Simulation summary

formula; system; functional; remark; result
Si₀.₅Ge₀.₅(100) (2×1) reconstruction with one Cl on each atom of the dimers; etch step (*Ge)(*GeCl)(*Si)SiCl + Cl2(g) → (*Ge)(*Si)SiCl2 + *GeCl2 (Cl2 breaking the Si-Ge dimer bond), surface area of 1.22 nm² per cell; r²SCAN+rVV10; one random arrangement of the alloy; "r(Si-Cl) at the TS, bond formed 2.27 Å; r(Ge-Cl) at the TS, bond formed 3.93 Å; Cl-Cl distance at the transition state, a bond that the reaction breaks 2.41 Å; silicon-germanium distance in the transition-state geometry, for the bond that breaks 2.61 Å; lower bound on the imaginary-mode wavenumber of the transition state 184 cm^-1"
amorphous In-Ga-Zn-O (In:Ga:Zn = 2:2:1); "In atom (with a share of the trapped electrons; neighbours O at 2.15, 2.18, 2.27, 2.31 and 2.39 Å; nearest metal In at 2.83 Å; 2.74 Å from the defect) at interstitial H (charge -1; as a hydroxyl; nearest metals Ga at 2.4 Å, In at 2.6 Å, In at 2.7 Å, In at 3.2 Å and In at 3.2 Å)"; r2SCAN; "a learned potential made the glass; metals trap two of the electrons, and in HSE06 such forms are almost never as stable as charge +1; includes a lasting rearrangement of the glass"; sphere-projected s population difference for the same atom (defective minus defect-free) 0.07
previously adsorbate-free (110) face of GaAs loaded with 8.9 HF per square nanometer; removal of one surface atom as GaF3(g), surface area of 1.35 nm² per cell; RPBE//r²SCAN+rVV10; "not checked against measurements; an upper bound"; minimum removal energy over the sites sampled, any ligands coming from the surface 2.61 eV
Rh(PF₃)₂* dissociation into Rh(PF₃)* and PF₃* on Rh(211); -; r²SCAN+rVV10//rev-vdW-DF2; "this method puts whole depositions too far uphill; the slab's lower magnetic state isn't used"; reaction energy with each species adsorbed separately -0.10 eV
gas-phase dissociative ionization e⁻ + MgMe(OH) → Mg(OH)⁺ + CH3 + 2 e⁻; -; B2GP-PLYP-D3(BJ)//ωB97X-D3(BJ); not checked against measurements; reaction threshold energy from thermochemistry at 0 K 10.11 eV
clean (100) surface of TiN; reaction SiMe(NMe2)3 → SiMe(NMe2)2* + NMe2* (SiMe(NMe2)3 = tris(dimethylamino)(methyl)silane), A = 1.16 nm² per cell; rev-vdW-DF2//r²SCAN+rVV10; r2SCAN+rVV10 missed its lab check on barriers; "barrier height measured from the adsorbed state 0.56 eV; ETS relative to the separated reactants -0.44 eV"
P42/nmc tetragonal HfO₂, Al on 12.5% of cation sites, compensating O vacancies on 3.12% of O sites; unstressed, disorder represented by a single Hf₂₈Al₄O₆₂ quasirandom cell; r2SCAN; "not checked against measurements; the tetragonal cell is distorted, and is tetragonal only on average"; "shortest cell edge in the pseudocubic setting 5.021 Å; intermediate pseudocubic lattice constant 5.069 Å; max(apc, bpc, cpc) 5.215 Å"
addition MoO₂Br₂(g) + CH₄(g) → Mo(CH₃O)(OH)Br₂(g); -; r²SCAN-D4//ωB97X-D3(BJ); not checked against measurements; ΔH‡(298 K) relative to separated reactants on the singlet surface 317.8 kJ mol⁻¹
amorphous In-Ga oxide (In:Ga = 1:2); "O atom (neighbours Ga at 1.86 Å (which has 4 O), Ga at 1.88 Å (5 O), In at 2.14 Å (5 O); 2.71 Å from the defect) at an O vacancy (charge +1; the missing O was bonded to 2 In and 1 Ga; nearest metals Ga at 1.7 Å, In at 2.0 Å, In at 2.3 Å, Ga at 3.4 Å and Ga at 3.4 Å)"; LAK on r²SCAN geometries; "not checked against measurements; a learned potential made the glass; this form is never the stable one in HSE06"; "¹⁷O a_iso -57.2 MHz; principal ¹⁷O HFCC (smallest in magnitude) -49.5 MHz; ¹⁷O hyperfine coupling Ayy (intermediate-magnitude principal value) -49.7 MHz; largest-magnitude principal value of the ¹⁷O hyperfine tensor -72.3 MHz"
polar orthorhombic (Pca21) ZrO2 with Er on 6.25% of the cation sites and compensating vacancies on 1.56% of the O sites; (001) film at 0% biaxial strain, one quasi-random Zr30Er2O63 cell, single domain, axis 1 the long one and 3 along the polarization as counted from fluorite; LDA; not checked against measurements; d33,f along the film normal -4.32 pm/V
a bilayer of MoSSe (S-Mo-Se from the bottom) in AbA CbC stacking; sites lettered from the bottom, anions in capitals; optB86b-vdW; not checked against measurements; "dipole potential step (upper vacuum relative to lower vacuum) 1375.7 mV; rigid-layer shear mode frequency 14.4 cm^-1; ω_LBM (rigid layers) 29.8 cm^-1"
isolated system of one neutral chromium atom and one neutral indium atom; lowest state found, referenced to the free atoms; scalar-relativistic PBE0; not checked against measurements; "interatomic potential energy U(r) at r = 0.25 Å 11881.0 eV; interatomic potential energy U(r) at r = 0.3 Å 7632.8 eV; interatomic potential energy U(r) at r = 0.35 Å 5137.3 eV; interatomic potential energy U(r) at r = 0.4 Å 3588.6 eV; interatomic potential energy U(r) at r = 0.45 Å 2591.1 eV; interatomic potential energy U(r) at r = 0.5 Å 1919.9 eV"
gas-phase reaction Pd(PF3)2 → Pd(PF3) + PF3; -; CCSD(T)//PBE0-D3(BJ); not checked against measurements; BDE at 298 K 122.4 kJ mol⁻¹
the gas-phase dissociative electron attachment e⁻ + SeF5 → SeF4⁻ + F; -; B2GP-PLYP-D3(BJ)//ωB97X-D3(BJ); not checked against measurements; reaction threshold energy from thermochemistry at 0 K -1.19 eV
MoO₂F₂(ads) → MoOF₂(ads) + O(ads) on Mo(110) at a H precoverage of 10.7 nm⁻²; in-plane cell area 1.12 nm²; optB88-vdW//rev-vdW-DF2; "the same calculation in rev-vdW-DF2 missed its lab check on clean surfaces' barriers; the clean surface was searched harder than the layer; only an estimate, as no saddle converged"; ΔEa,app (covered − clean), with gas-phase reference states 0.72 eV
a-InGaZnO₄ at a low density of 5.53 g/cm³; "O atom (bonded to 1 In, 1 Ga and 2 Zn; to 1 Ga and 2 Zn without the defect; 3.56 Å from the defect) at an O vacancy (charge +2; the missing O was bonded to 1 In, 2 Ga and 1 Zn; nearest metals In at 2.4 Å, Ga at 2.5 Å, Zn at 2.5 Å, Ga at 2.7 Å and Ga at 3.3 Å)"; r2SCAN; "such values missed their lab check; a learned potential made the glass"; "¹⁷O quadrupolar coupling constant C_Q 4.87 MHz; η (EFG) 0.66"